{"formula": "elementary step CH3CH2OH* ⟶ CH3CHOH* + H* on a Ru(0001) surface precovered with 1,5-cyclooctadiene at 1.3 nm⁻²", "case": "1.59 nm² cell, cod: 1,5-cyclooctadiene", "xc": "RPBE//rev-vdW-DF2", "remark": "not checked against measurements", "reaction energy relative to isolated adsorbed species, without coadsorbate interactions [eV]": 0.16}
{"formula": "the reaction Si3H8* → SiH3SiH2* + SiH3* on Si-terminated IrSi(011) (axes b < a < c) precovered with 2.5 CH2CHCH2 per nm²", "case": "1.57 nm² cell", "xc": "RPBE//rev-vdW-DF2", "remark": "not checked against measurements; it may split as it lands", "reaction energy relative to isolated adsorbed species, without coadsorbate interactions [eV]": -1.69}
{"formula": "reaction Si3H8* → SiH3SiH2* + SiH3* on Ni/Si-terminated NiSi(111) precovered with 1.9 dmap per nm²", "case": "1.54 nm² cell, dmap: 1-dimethylamino-2-propoxide", "xc": "rev-vdW-DF2", "remark": "not checked against measurements; an adsorbed state may be short-lived; it may split as it lands; the layer has a lower arrangement that the search missed", "reaction energy relative to isolated adsorbed species, without coadsorbate interactions [eV]": -1.20}
{"formula": "the reaction CHCHCHC* → CCHCHC* + H* on Al/Ru-terminated RuAl(110)", "xc": "rev-vdW-DF2", "remark": "not checked against measurements", "reaction energy relative to isolated adsorbed species, without coadsorbate interactions [eV]": -0.41}